crystal  space group  case  method  remark  result
SiO2 on the polar faces of 4H-SiC  -  C atom (bonded to 1 C at 1.67 Å and 3 Si at 1.93 to 1.94 Å; bonded to the added C; 5.9 Å into the 4H-SiC from the interface at the C face (000-1) of 4H-SiC) at C on Si's site (charge 0; 6.4 Å into the 4H-SiC from the interface at the C face (000-1) of 4H-SiC) in a stack  r2SCAN ΔSCF on HSE06 geometries  atoms' shifts narrowly missed their lab check; one small model of the interface  change in the same atom's C 1s binding energy on introducing the defect 0.65 eV
Ba-doped polar orthorhombic ZrO2 (Pca2₁) with Ba on 3.12% of cation sites and charge-compensating vacancies on 1.56% of O sites  -  clamped to the polar phase's (001) plane at +2% biaxial strain, in its own lowest orientation, one quasi-random Zr31BaO63 cell  PBEsol  not checked against measurements  computed bandgap energy (counting any defect levels) 3.7 eV
Ru(0001) slab with an ordered (2×2) overlayer of O adatoms in threefold hcp positions (¼ monolayer)  -  C atom (bonded to 3 H and C; one of 3 alike) of intact adsorbed (2,4-dimethylpentadienyl)(ethylcyclopentadienyl)ruthenium, coverage 0.99 per nm²  r2SCAN ΔSCF on r2SCAN+rVV10 geometries  its lab check passed, but had no case like this; the hole is probably overscreened in this small cell  C 1s core-level binding energy relative to EF (calibrated against one experimental peak) 284.89 eV
amorphous ternary oxide containing indium and gallium in a mole ratio of 1 to 1  -  O atom (neighbours Ga at 1.92 Å (which has 5 O), In at 2.12 Å (5 O), In at 2.21 Å (6 O), In at 2.44 Å (4 O); 2.79 Å from the defect) at an O vacancy (charge +1; the missing O was bonded to 2 In and 1 Ga; nearest metals In at 2.1 Å, In at 2.3 Å, Ga at 3.3 Å, In at 3.4 Å and In at 3.6 Å)  LAK on r2SCAN geometries  a learned potential made the glass; it may ionize in a larger cell; this form is never the stable one in HSE06  l = 0 component of the spin population in the atom's PAW augmentation sphere 0.015 electrons; p component of the local spin magnetization in the PAW sphere 0.047 electrons
Cu  Fm-3m  adsorbed atomic O on the (111) surface, unreconstructed, with the A step (close-packed, with a square microfacet), on the vicinal (557) surface with terraces 12.4 Å wide, one O per 7.6 Å of step, with O at the step, bonded to 2 Cu of the step's edge and 2 Cu of the step's foot  PBEsol  -  height h above the ideal (unrelaxed) step edge -0.40 Å; lateral distance from the unrelaxed step edge (positive towards the lower terrace) 1.27 Å; d_min(O-Cu) 1.93 Å
adsorbate-free TiN(100) versus a-Si3N4 with coverages of 4.3 NH2 nm⁻² and 4.3 NH nm⁻²  -  initial uptake of tricarbonyl(trimethylenemethane)ruthenium after the inhibitor hexafluoroacetylacetone (enol) (100 Pa; a full layer wherever it stays), precursor at 10 Pa  transition-state theory on rev-vdW-DF2//r2SCAN+rVV10 (no better than guessing on published processes)  this method missed its lab check on sticking probabilities; first steps on ideal surfaces, not a film's selectivity; one patch of a glass that a learned potential made; the slab has a lower form; this approach missed its lab check on selectivity; uptake on Si3N4 may be too low; uptake on TiN(100) may be too low  log10 of the uptake rate on TiN(100) over that on Si3N4 at 150 °C -25.1; log10 of the uptake rate on TiN(100) over that on Si3N4 at 250 °C -20.7; log10 of the uptake rate on TiN(100) over that on Si3N4 at 350 °C -17.7
displacement of 2 H2O from aqueous [In(H2O)6]³⁺ by one C2H7NO to form [In(C2H7NO)(H2O)4]³⁺  -  ligand, in any protonation state: ethanolamine  PBE0-D3(BJ)/SMD//B3LYP-D4 with 12 explicit outer waters  the same calculation in ωB97M-V/SMD missed its lab check; the method's mean absolute error on like measurements is 2.2 log units; a structure keeps a stray imaginary mode  log₁₀ K_bind (25 °C) 6.3
low-density a-InGaZnO4 (ρ = 4.75 g/cm³)  -  In atom (with a share of the trapped electrons; neighbours O at 2.14, 2.20 and 2.38 Å; nearest metal Zn at 2.75 Å; 3.74 Å from the defect) at an O vacancy holding one H (charge -1; as H on metal; the missing O was bonded to 2 In and 1 Ga; nearest metals Ga at 1.7 Å, In at 1.9 Å, Ga at 3.3 Å, Zn at 3.6 Å and In at 3.7 Å)  LAK on r2SCAN geometries  such values missed their lab check, which had only other elements; a learned potential made the glass; it may ionize in a larger cell; metals trap two of the electrons, and in HSE06 such forms are almost never as stable as charge +1  quadrupole coupling constant C_Q of ¹¹⁵In 249 MHz; asymmetry ηQ of the quadrupole coupling tensor 0.65